{"compound": "HgCd3STe3", "space_group": "No. 160", "method": "PET-OMat-S (machine-learned potential)", "enthalpy of formation [eV per atom]": -0.40}